{"formula": "rhombohedral AlBiO3", "sg": "R3c", "xc": "r2SCAN meta-GGA", "a [Å]": 5.369, "c lattice constant [Å]": 13.32, "crystallographic density D_x [g/cm3]": 8.504, "average nearest-neighbor distance ⟨d_NN⟩ [Å]": 1.961, "lab value": "a = 5.375, c = 13.393 Å (trigonal), density = 8.201 g/cm³ (perovskite, from unit-cell volume)"}